Simulation summary

Q: What does hybrid DFT (HSE06) give for Zr3Ag in Pm-3n (remark: doubtful: it includes the strain energy of another functional's geometry)?
A: The E_form is 0.0 eV/atom.

Task: estimate the BEEF-vdW result for tetragonal RuLaSi in #129.
Answer: E_form -0.8 eV/atom